La2Pd3Al4Sn (P-4m2) was studied in r2SCAN, where its spectral width of the hyperbolic regime equals 0.00 eV and its mean imaginary dielectric constant ε₂ due to interband transitions at wavelengths of 800 to 2500 nm equals 34.

triclinic ZnIn2Se2S2 (P1) was studied in r2SCAN+rVV10, where its normalized first moment of the occupied Se 4p projected density of states about the VBM equals -2.11 eV, its 3p-projected electron count per S site in the occupied bands equals 4.8 and its normalized first moment of the occupied S 3p projected density of states about the VBM equals -2.44 eV.

Within r2SCAN, TbMg2 Laves phase is found to have a C_abs/V of a small sphere in water (400–700 nm) of 22 μm²/μm³ and a C_abs/V of a small sphere in water (700–1350 nm) of 6.1 μm²/μm³.

Within r2SCAN+rVV10, triclinic C18H9Cl3FeI2 (P-1) is found to have a Bader volume averaged over Fe sites of 10.1 Å3, a Bader volume averaged over C sites of 10.3 Å3, a Bader volume averaged over H sites of 6.6 Å3, a Bader volume averaged over I sites of 43.9 Å3 and a Bader volume averaged over Cl sites of 29.6 Å3.

trigonal Ba3Sc2PuO9 (P-3m1) was studied in r2SCAN, where its effective mass of electrons in the (001) plane equals 14 mₑ and its electron effective mass along [001] equals 33 mₑ.

Within r2SCAN, hexagonal Y3O (P6322) is found to have a Vzz(Y) of -2.51 ×10²¹ V/m², a (Vxx − Vyy)/Vzz at the Y site of 0.40, a Vzz(O) of -0.28 ×10²¹ V/m², a (Vxx − Vyy)/Vzz at the O site of 0.00, an absolute value of eQV_zz/h at the oxygen nucleus of 0.174 MHz and a max. NQR freq. (O) of 0.052 MHz.

Within GW (G0W0@r2SCAN), orthorhombic SiTe (Cmc21) is found to have a calculated smallest valence-to-conduction band separation at the same k-point of 1.35 eV, a renormalisation factor Z at the valence-band maximum of 0.76, a CBM quasiparticle weight Z of 0.77, a calculated Eg (with SOC) of 1.13 eV and a calculated smallest direct gap including spin–orbit coupling (SOC) of 1.32 eV. As measured, SiTe (amorphous) has an optical gap of 1.24 eV (mobility edge to mobility edge transition, pump-probe reflectivity).

orthorhombic WNi4Ru (Cmmm) was studied in r2SCAN, where its incompressibility equals 261 GPa.

monoclinic BaAgPuO5 (C2/c) was studied in r2SCAN, where its electron effective mass along [101] equals 2.2 mₑ and its effective mass of electrons at an angle of 2° to [10−1] equals 9.7 mₑ.

Within r2SCAN shifted to the HSE06 gap, pyrochlore La2Zr2O7 is found to have a direct absorption edge (α = 10 μm⁻¹) of 6.40 eV, an absorption coefficient at 589 nm from direct transitions of 0.00 per μm and a theoretical maximum power conversion efficiency of a 0.5 μm thick solar cell from direct absorption of 0.0 %.

Within r2SCAN with spin–orbit coupling, Cd2ScSbO6 (R3) is found to have a SOC-corrected r2SCAN band gap of 2.63 eV.

tetragonal Cs3(SeO4)F (I4/mcm) was studied in r2SCAN shifted to the HSE06 gap, where its n∞ equals 1.62, its electronic dielectric constant equals 2.63, its refractive index at a wavelength of 589 nm equals 1.64, its long-wavelength Δn equals 0.006, its birefringence value (Δn) at λ = 589 nm equals 0.006 and its V-number equals 61.